| compound | space group | system | functional | remark | result |
|---|---|---|---|---|---|
| Fe6SiGe2 | P-62m | - | PBEsol | - | density of states within about 0.2 eV of the Fermi level 0.656 states/eV per atom; spin polarisation near the Fermi level -56.85 %; shear modulus (Hill average) 66.23 GPa; Young's modulus (Hill average) 178.5 GPa; elastic constant C11 308.9 GPa; elastic constant C12 159.4 GPa |
| AlScCuAgS4 | I-4 | - | AM05+U | - | volume 20.6 Å³ per atom |
| Ge3P4 | Fd-3m | - | r2SCAN | - | energy of formation 0.27 eV per atom |
| CsRbHOBr | Cm | - | PBEsol | - | energy of formation -1.54 eV per atom |
| CrB-type YGe | Cmcm | -3.6% uniaxial strain along [100], other dimensions held | optB88-vdW | - | density of states within about 0.2 eV of the Fermi level 0.553 states/eV per atom; mean Fermi velocity 4.254 10⁵ m/s; uniaxial stress, positive in tension -5.662 GPa |
| CdZn4Se4Te | R3m | at 1 GPa | Stillinger-Weber (force field) | - | volume 24.4 Å³ per atom |
| CuLi3Ni8 | P-3m1 | - | mBEEF | doubtful: it includes the strain energy of another functional's geometry | energy of mixing from Ni2Cu and Ni2Li in the P-3m1 structure -42.99 meV/atom |
| NbRh | P4/mmm | - | PBEsol | - | energy of formation -0.43 eV per atom |
| Ba4RhAsCl2 | P2/m | - | EV93 | - | mean electronic relative permittivity 6.399; long-wavelength refractive index (mean over directions) 2.530 |
| Al2Ga2PN3 | P3m1 | - | PBEsol | - | volume 13.0 Å³ per atom |
| LaAsO3 | R3m | - | r2SCAN | - | volume 20.0 Å³ per atom |
| NbVIr2 | P4/mmm | - | PET-OMat-S (machine-learned potential) | - | lowest optical phonon at the zone centre (negative if imaginary) 88.26 cm⁻¹ |
| Ti6Si2C | P-62m | - | r2SCAN | - | energy of formation -0.72 eV per atom |
| LiYSSe | Cmm2 | - | GW (G0W0 from PBEsol) | - | calculated band gap 3.18 eV |
| AgAl2O3I | Cm | - | OFR2 | - | volume 15.7 Å³ per atom |
| K2HgSnSe4 | I-42m | +3% biaxial strain in the (001) plane, other dimensions held | HSE06 | - | mean distance to the nearest neighbour 2.818 Å; shortest distance from Hg to its first shell of neighbours 2.733 Å; longest distance from Hg to its first shell of neighbours 2.733 Å |
| ScInCu2O4 | P2/m | - | r2SCAN | - | volume 13.3 Å³ per atom |
| CuCd2Pt3 | P-3m1 | - | HSE06 | - | density of states within about 0.2 eV of the Fermi level 0.419 states/eV per atom |
| RbAgTe | P63/mmc | - | HSE06 | - | density 5.048 g/cm³; mean distance to the nearest neighbour 3.132 Å; lattice constant a 4.827 Å; lattice constant c 10.46 Å; mean distance from the Te site to its 3 nearest neighbours 2.787 Å |
| Ca3N2 (calcium nitride) | P63/mmc | - | PET-OMAD-S (machine-learned potential) | - | elastic constant C44 42.51 GPa; Poisson's ratio (Hill average) 0.301; longitudinal speed of sound in a polycrystal 6.545 km/s; transverse speed of sound in a polycrystal 3.491 km/s; elastic Debye temperature 438.4 K |
| PtGdInGe2 | I-4m2 | - | HSE06 | - | energy of formation -0.54 eV per atom |
| m-lanthanum niobate | - | +1.6% uniaxial strain along [001], other dimensions held | r2SCAN | - | mean distance to the nearest neighbour 1.975 Å; shortest distance from Nb to its first shell of neighbours 1.853 Å; longest distance from Nb to its first shell of neighbours 1.903 Å |
| GaAl2P3 | P3m1 | at 8 GPa | WC | - | volume 19.0 Å³ per atom |
| InHgPSe | R3m | - | r2SCAN | - | calculated smallest direct gap 0.226 eV |